According to evGW0@PBEsol, BaCaTi2O6 [R3] has a calculated E_gap of 5.84 eV.
According to rSCAN, MoAlB4 [P6/mmm] has a formation enthalpy of -0.20 eV/atom.
According to rev-vdW-DF2, Mo4Pt3Ir [Cmm2] (remark: doubtful: it includes the strain energy of another functional's geometry) has a formation enthalpy of -0.36 eV/atom.
According to HSE06 hybrid DFT, Ca2BiSb2 [Immm] (+1.2% biaxial strain in the (100) plane) has a mean density of states in a window of roughly ±0.2 eV centred on E_F of 0.359 states/eV per atom, an elastic strain energy of 1.893 meV atom⁻¹ and a ⟨σ_∥⟩ (tension positive) of 0.764 GPa.
According to r²SCAN+rVV10, TiSnTe4 [P3m1] (-1.5% biaxial strain in the (0001) plane) has a min. optical phonon freq. at Γ (imag. as negative) of 16.05 1/cm.
At the GW (G0W0@HSE06) level, Rb2Na2HgAs2 [R-3m] shows a calculated E_gap of 1.68 eV.
According to DFT (PBEsol), W2Nb2Ge3Si5 [P4mm] has a resistivity ρ at 300 K of 16.8 μΩ-cm.
According to DFT (PBEsol), WC-type molybdenum mononitride has a θ_D from the mean sound velocity of 695.1 K.
At the HSE06 hybrid DFT level, Sr2HfTe4 [Pbam] shows a calculated direct band gap of 1.068 eV.
At the vdW-DF-cx level, ZrHf2W [P4/mmm] shows a calculated E_gap of 0.00 eV.
According to HSE06 hybrid DFT, Nb2Mo4CuPt [Pmmm] (remark: doubtful: it includes the strain energy of another functional's geometry) has a formation enthalpy of 0.00 eV/atom.
According to DD-r²SCANH, Mg6CdO7 [R-3m] has a calculated E_gap of 5.47 eV.
According to DFT-LDA, Mg6Al2N [Fm-3m] has a V/N of 17.7 A^3/atom.
At the r²SCAN+D3(BJ) level, Ga3AlSb4 [Pm] shows a V/N of 28.5 A^3/atom.
According to BEEF-vdW, Ga4AlP4As [Imm2] (+0.8% biaxial strain in the (010) plane) has a V/N of 21.8 A^3/atom.
At the DFT (PBEsol) level, Ca4GaSb [P4/mmm] shows an a of 5.156 Å, a c lattice constant of 7.363 Å, a mass per unit volume of 2.984 g cm⁻³ and an average nearest-neighbour interatomic distance of 3.126 Å.
At the DFT (PBEsol) level, Pd2PtSn [P4/mmm] shows a mean density of states in a window of roughly ±0.4 eV centred on E_F of 0.346 states/eV per atom, a maximum zone-centre vibrational frequency of the computational cell of 209.9 1/cm and a mixing energy relative to Pt3Sn and Pd3Sn in the Pm-3m structure of -14.59 meV atom⁻¹.
According to TASK, InScGe2O7 [C2] has a calculated E_gap of 4.83 eV.
According to MACE-MPA-0 (machine-learned potential), Ba3OS2 [P-3m1] (+0.8% uniaxial strain along [1-100]) has an elastic strain energy of 0.221 meV atom⁻¹ and a uniaxial stress (tension positive) of 0.298 GPa.
At the HSE06 hybrid DFT level, GeSi3 [C2/m] shows a calculated direct band gap of 1.414 eV.
According to DFT-LDA, LaCePt2In6 [Amm2] (remark: doubtful: it includes the strain energy of another functional's geometry) has a formation enthalpy of -0.55 eV/atom.
According to LMBJ, In3Ga2P2Sb3 [C2] has a harmonic mean of the directional hole effective masses of 0.142 m0.
According to HSE06 hybrid DFT, CoIr3Sb4Te4 [R3] has a calculated direct band gap of 1.394 eV.
At the r²SCAN+rVV10 level, Cr2Ni [Fmmm] (on the lattice of Nb2Ni) shows a calculated E_gap of 0.00 eV.
According to r2SCAN meta-GGA, In3As2Sb [Pmn21] has a calculated E_gap of 0.00 eV.
Measurements on unstrained MoGe2 (phase not stated) find a band gap of 0 eV (metallic, no gap). At the MS-PBEl level, C11b molybdenum digermanide (-3.6% uniaxial strain along [100]) shows a calculated E_gap of 0.00 eV.
At the PET-MAD-S 1.6 (machine-learned potential) level, Ir2SnPb3 [Pn-3m] shows a modulus of rigidity (Hill average) of 28.62 GPa, a Hill Young's modulus E_H of 77.88 GPa, a maximum zone-centre vibrational frequency of the computational cell of 134.6 1/cm, a mixing energy relative to IrSn2 and IrPb2 in the Fm-3m structure of 26.52 meV atom⁻¹, an isotropic Poisson ratio (VRH) of 0.360 and a speed of sound (longitudinal, polycrystalline) of 3.166 km/s.
According to DFT-LDA, TiAuAl [P-62m] (on the lattice of TiIrAl) has a mean density of states in a window of roughly ±0.2 eV centred on E_F of 0.907 states/eV per atom.
At the PET-MAD-S 1.6 (machine-learned potential) level, CaZrH6 [Fm-3m] shows a V/N of 18.1 A^3/atom.
At the PET-OMat-S (machine-learned potential) level, ZrNb2N [P4/nmm] shows a formation enthalpy of -0.86 eV/atom.
According to DFT (PBEsol), Rb6Au2IBr3 [C2] (remark: doubtful) has a harmonic mean of the directional hole effective masses of 2.262 m0.
According to TASK, ScBr2I [C2/m] (on the lattice of TlBr2I) has a calculated E_gap of 0.23 eV.